Simulation summary

initially bare amorphous HfO2, then modified (added HBr: 0.8 per nm²), recoil ejection of OH from the surface, kick along the outward normal to the group OH as a whole, which has 2 O-Hf bonds to the surface and whose O lies 1.17 Å below the highest atom, 1.19 nm² cell at 0 K, one trajectory after a recoil of 8.44 eV by r2SCAN molecular dynamics (remark: a learned potential made the glass) -> magnetic moment within the OH's atomic spheres (at 5.62 fs) 0.00 μB, magnetic moment within the OH's atomic spheres (at 11.84 fs) 0.00 μB, magnetic moment within the OH's atomic spheres (at 17.74 fs) 0.00 μB, magnetic moment within the OH's atomic spheres (at 25.74 fs) 0.00 μB, magnetic moment within the OH's atomic spheres (at 36.02 fs) 0.00 μB, magnetic moment within the OH's atomic spheres (at 47.8 fs) 0.42 μB